Calculated properties

DFT (PBEsol) run on AlCu (No. 191), ε_[1-100] = -2.4%, uniaxial finished: frequency of the lowest Γ-point optical mode (negative values denote imaginary frequencies) = 62.61 1/cm